At the r2SCAN meta-GGA level, a Cu atom occupying a Pt lattice site (Cu_Pt) in PtAs (P3̄m1) (sublattice concentration 1/18) shows a D(E) averaged from about 0.4 eV below to about 0.4 eV above E_F of 0.374 states/eV per atom.

At the BEEF-vdW level, Mg substituting for Bi (4-fold site) in LaPdBi2 (C2/m) (1 in 16) shows a D(E) averaged from about 0.4 eV below to about 0.4 eV above E_F of 0.552 states/eV per atom.

At the r2SCAN+SOC level, La₄Ag₃Zn (P4/mmm) shows a D(E) averaged from about 0.4 eV below to about 0.4 eV above E_F of 0.955 states/eV per atom.

At the DFT (PBEsol) level, a neutral Si vacancy defect (Vac_Si) (site 6 of 10) in Sn₃GeSi₁₀ (Cm) (42 atoms per supercell) shows a D(E) averaged from about 0.4 eV below to about 0.4 eV above E_F of 0.198 states/eV per atom.

At the r2SCAN meta-GGA level, a neutral Cr vacancy in Ti3CrN4 (R-3m) (32-atom cell) shows a D(E) averaged from about 0.4 eV below to about 0.4 eV above E_F of 0.329 states/eV per atom, a spin polarisation near the Fermi level of -12.64 %, a total magnetic moment per cell of 6.966 μB and a maximum site-projected spin moment of 2.336 μB.

According to rev-vdW-DF2, a Pb atom occupying a Ta lattice site (Pb_Ta) (site 2 of 2) in 6R-tantalum disulphide (R3m) (sublattice concentration 1/8) has a D(E) averaged from about 0.4 eV below to about 0.4 eV above E_F of 0.441 states/eV per atom.

At the DFT-LDA level, a neutral Zn-on-Pt antisite (site 3 of 3) in Pt5PdZn2 (Pbam) (32-atom cell) shows a D(E) averaged from about 0.4 eV below to about 0.4 eV above E_F of 0.765 states/eV per atom.

At the DFT (PBEsol) level, a neutral Pt vacancy defect (Vac_Pt) in MgPtCu₄ (F4̄3m) (24 atoms per supercell) shows a D(E) averaged from about 0.4 eV below to about 0.4 eV above E_F of 0.362 states/eV per atom.

At the r2SCAN meta-GGA level, a Ti atom occupying a Zr lattice site (Ti_Zr) (5-fold site) in Zr₄N₃ (P1̄) (sublattice concentration 1/16) shows a D(E) averaged from about 0.4 eV below to about 0.4 eV above E_F of 0.372 states/eV per atom.

At the HSE06 hybrid DFT level, an In atom occupying a Co lattice site (In_Co) in cubic Laves phase TiCo₂ (sublattice concentration 1/16) shows a D(E) averaged from about 0.4 eV below to about 0.4 eV above E_F of 0.474 states/eV per atom, a spin polarisation near the Fermi level of 4.40 %, a total magnetic moment per cell of 13.79 μB and a maximum site-projected spin moment of 1.823 μB.

According to rVV10+U, a neutral O interstitial in TaMo3Se4Te4 (Cm) (24-atom cell) has a D(E) averaged from about 0.4 eV below to about 0.4 eV above E_F of 0.287 states/eV per atom.

At the r2SCAN meta-GGA level, a Mg atom occupying a Cu lattice site (Mg_Cu) (site 1 of 2) in Cu₃AsS₄ (I4̄2m) (sublattice concentration 1/15) shows a D(E) averaged from about 0.4 eV below to about 0.4 eV above E_F of 0.220 states/eV per atom.

At the r2SCAN+SOC level, a Zn atom occupying a Co lattice site (Zn_Co) in RuFeCoGa (F4̄3m) (25% Zn doping) shows a D(E) averaged from about 0.4 eV below to about 0.4 eV above E_F of 0.356 states/eV per atom, a total magnetic moment per cell of 17.75 μB, a maximum site-projected spin moment of 3.046 μB and a largest absolute orbital contribution to an atom's magnetic moment of 0.052 μB.

According to r2SCAN meta-GGA, K₃Na₃Nb₈P₅O₃₅ (R32) has a D(E) averaged from about 0.4 eV below to about 0.4 eV above E_F of 0.150 states/eV per atom.

At the SG4 level, a Ge atom occupying a Ga lattice site (Ge_Ga) in TaNiGa (P31m) (sublattice concentration 1/9) shows a D(E) averaged from about 0.4 eV below to about 0.4 eV above E_F of 0.615 states/eV per atom.

At the rev-vdW-DF2 level, neutral Rh on the vanadium site (Rh_V) (next to 8 V) in V₈Rh (I4/mmm) (27 atoms per supercell) shows a D(E) averaged from about 0.4 eV below to about 0.4 eV above E_F of 1.004 states/eV per atom.

At the r2SCAN meta-GGA level, Y₃MoC₃ (Cmcm) shows a D(E) averaged from about 0.4 eV below to about 0.4 eV above E_F of 0.410 states/eV per atom.

At the DFT (PBEsol) level, ScFe8Al3 (P3m1) shows a D(E) averaged from about 0.4 eV below to about 0.4 eV above E_F of 1.081 states/eV per atom, a spin polarisation near the Fermi level of -1.39 % and a maximum site-projected spin moment of 1.218 μB.

According to SOGGA, a neutral Nb-on-Mn antisite (site 1 of 4) in Nb3Mn8Ir (P3m1) (36-atom cell) has a D(E) averaged from about 0.4 eV below to about 0.4 eV above E_F of 1.241 states/eV per atom.

According to r2SCAN meta-GGA, a neutral Ca interstitial (Caᵢ) in Ca₂ZnSn (P4/mmm) (32 atoms per supercell) has a D(E) averaged from about 0.4 eV below to about 0.4 eV above E_F of 0.437 states/eV per atom.

At the DFT (PBEsol) level, a neutral C interstitial defect (Cᵢ) in V₆RhCu (Pm3̄) (32 atoms per supercell) shows a D(E) averaged from about 0.4 eV below to about 0.4 eV above E_F of 1.054 states/eV per atom.

According to r2SCAN meta-GGA, a Bi atom occupying a S lattice site (Bi_S) (next to 1 Co and 3 Ni) in FeCoNi₄S₈ (I4̄m2) (sublattice concentration 1/16) has a D(E) averaged from about 0.4 eV below to about 0.4 eV above E_F of 0.527 states/eV per atom.

According to vdW-DF2, a neutral Mg vacancy defect (Vac_Mg) (12-fold site) in Mg₈LaZn₄ (I4/mmm) (52 atoms per supercell) has a D(E) averaged from about 0.4 eV below to about 0.4 eV above E_F of 0.427 states/eV per atom.

At the DFT (PBEsol) level, F substituting for S (site 3 of 3) in Cu3SbS4 (Pmn21) (1 in 16) shows a D(E) averaged from about 0.4 eV below to about 0.4 eV above E_F of 0.363 states/eV per atom.

At the vdW-DF-cx level, Hf2ZrTiO2 (C2/m) shows a D(E) averaged from about 0.4 eV below to about 0.4 eV above E_F of 0.337 states/eV per atom.

At the DFT-LDA level, a neutral N interstitial defect (Nᵢ) in Pt₃Ag₄ (R3) (28 atoms per supercell) shows a D(E) averaged from about 0.4 eV below to about 0.4 eV above E_F of 0.533 states/eV per atom.

At the r2SCAN meta-GGA level, BaIrPdIn₂ (P4/nmm) shows a D(E) averaged from about 0.4 eV below to about 0.4 eV above E_F of 0.525 states/eV per atom.

According to r2SCAN+rVV10, a Ni atom occupying a Fe lattice site (Ni_Fe) (site 3 of 5) in Fe₁₄AlSi (P4/mmm) (sublattice concentration 1/28) has a D(E) averaged from about 0.4 eV below to about 0.4 eV above E_F of 0.608 states/eV per atom, a spin polarisation near the Fermi level of -44.23 %, a total magnetic moment per cell of 70 μB and a maximum site-projected spin moment of 2.817 μB.

According to HSE06 hybrid DFT, a neutral Mo vacancy defect (Vac_Mo) (site 2 of 7) in W₃Mo₁₃ (Amm2) (32 atoms per supercell) (remark: doubtful) has a D(E) averaged from about 0.4 eV below to about 0.4 eV above E_F of 0.438 states/eV per atom.

At the SG4 level, Cl substituting for Se (next to 3 Cu and 1 Ge) in orthorhombic Cu2GeSe3 (Imm2) (1 in 15) shows a D(E) averaged from about 0.4 eV below to about 0.4 eV above E_F of 0.291 states/eV per atom.

At the DFT-LDA level, a neutral Mg vacancy defect (Vac_Mg) in MgYAgCu (F4̄3m) (32 atoms per supercell) shows a D(E) averaged from about 0.4 eV below to about 0.4 eV above E_F of 0.660 states/eV per atom.

According to DFT (PBEsol), neutral Ag on the Zn site (Ag_Zn) (next to 12 Zn) in HfAgZn₁₄ (Amm2) (32 atoms per supercell) has a D(E) averaged from about 0.4 eV below to about 0.4 eV above E_F of 0.292 states/eV per atom.